DFT results

According to DFT (PBEsol), OsIn3 in P4_2/mnm has a Voigt–Reuss–Hill shear modulus of 59.21 GPa, a Hill-averaged Young's modulus of 149.8 GPa, an elastic constant C11 of 184.2 GPa, an elastic constant C12 of 72.32 GPa and an elastic constant C13 of 77.90 GPa.
At the DFT (PBEsol) level, CuGaSn2O6 in R3 shows a Voigt–Reuss–Hill shear modulus of 58.49 GPa, a Hill-averaged Young's modulus of 156.1 GPa, an elastic constant C11 of 294.5 GPa, an elastic constant C12 of 149.3 GPa, an elastic constant C13 of 92.38 GPa and an elastic constant C33 of 202.6 GPa.